Computed values

r2SCAN on HSE06 geometries run on zinc-blende SiC, point defect Au_Si, 3C polytype, charge -2, spin 1/2, about Cs symmetry, nucleus: C with 4 Si at 1.87 to 1.91 Å, 2.92 Å from the atom with the most spin, mean of 2 alike (remark: in a test radical the isotropic part was over 25% off the all-electron value) finished: isotropic ¹³C hyperfine coupling a = 17.7 MHz, axial ¹³C hyperfine coupling b (A∥ = a + 2b) = 3.19 MHz